First-principles data

We ran DFT-r2SCAN on the CoFe4Ge2(11-20) surface [R-3m, rhombohedral] and found that its workfunction is 4.59 eV.
We ran r2SCAN+rVV10 on BiCsMg2Se [Cmcm, orthorhombic] and found that its B0 is 22 GPa.